Ni(001)/LaPO4(001) stack by r²SCAN+rVV10 => metal–substrate distance 1.85 Å
interface between MoSn and ZrO2 by r²SCAN (remark: a learned potential made the glass; this method failed a lab check: effective work function on HfO₂) => effective work function 4.408 eV
C2/m Al2O3(100) on I4mm BaSrTi2O6(110) [perovskite (100)] by r²SCAN+rVV10 => separation work 1.90 J m⁻², minimum interfacial distance 1.97 Å, dipole-induced potential shift at the interface 0.65 eV
ScPt–4H-SiC(0001) interface by r²SCAN with HSE06 band edges (remark: this method failed its lab check) => Schottky barrier height for electrons 1.32 eV, Schottky barrier height for holes 1.82 eV
1L-PdS2 on a Zn(0001) electrode by r²SCAN+rVV10 => unrelaxed work of adhesion 0.479 J m⁻², interlayer spacing at the contact 2.82 Å, WF of the contact 4.300 eV, E_vac(with sheet) − E_vac(without sheet) 0.186 eV
Pd(111) on TiSi2(001) (C54 structure) by r²SCAN+rVV10 => metal–substrate distance 2.10 Å
crystalline HfTiC2 on amorphous HfSiO4 with 2 O/nm² between them by r²SCAN with HSE06 band edges (remark: a learned potential made the glass; doubtful) => Schottky barrier height for holes 4.885 eV
Al0.5Si0.5N1.17/GaN gate stack by r²SCAN (remark: a learned potential made the glass) => gate insulator density ρ_ins 2.800 g/cm³, ε∞ of the gate dielectric 3.955
Sn(100)/NaTaO3(120) stack by r²SCAN+rVV10 with HSE06 band edges => Schottky barrier height for electrons -0.09 eV
Zr5Si3–InGaP2(110) interface by r²SCAN => interface energy -0.01 J m⁻²
La2SiO5(100) deposited on Cu(110) by r²SCAN+rVV10 (remark: this method missed its lab check) => film electronic permittivity (out-of-plane) 3.68
interface between Hf3V and ZrO2 by r²SCAN (remark: a learned potential made the glass; this method failed a lab check: effective work function on HfO₂) => effective work function 3.736 eV